{"formula": "amorphous Al2O3 with 7.2 F per nm²", "case": "surface Al atom (bonded to F and 3 O; 1.6 Å below the adsorbate-free surface's top heavy atom) beside intact adsorbed AlMe3, coverage 0.90 per nm²", "xc": "r2SCAN+rVV10", "remark": "one small patch, and a learned potential made the glass; the surface is metastable, as it has a lower form; partly dissociated, with a bond stretched by over 18%; at best metastable, as a reacted form is lower; a bond of the surface opens", "bond length d(Al-F) [Å]": 1.65, "distance from Al to its nearest bonded O neighbour [Å]": 1.76, "maximum Al–O bond length [Å]": 1.85}